Mn3NbZn8 [No. 156], under an applied pressure of 10 GPa by DFT (PBEsol) → average DOS within approximately ±0.4 eV of the Fermi level 0.562 states/eV per atom, spin polarisation near the Fermi level -30.49 %, max. atomic spin moment ms 3.041 Bohr magnetons
BaZnInGa2 [No. 44] by r²SCAN+SOC → calculated band-gap energy 0.0 eV
Mo2IrCo5 [No. 38] by revTPSS (remark: doubtful: it includes the strain energy of another functional's geometry) → E_form -0.1 eV per atom
CsGaSe2 [No. 15] by DFT (LDA) → electron band mass 0.25 m_e
La2Pt3In3 [No. 38] by DFT (LDA) → average DOS within approximately ±0.2 eV of the Fermi level 0.477 states/eV per atom
NbSn4S8Se2 [P3m1] by rev-vdW-DF2 → atomic volume 23 A^3/atom
PbAu2SiSe4 [No. 23] by DFT (r2SCAN) → direction-averaged hole mass mh (harmonic mean) 0.641 m_e
BaGdS2 [R-3m], -1.2% biaxial strain in the (0001) plane by DFT (r2SCAN) → net magnetization 1.8 μB/atom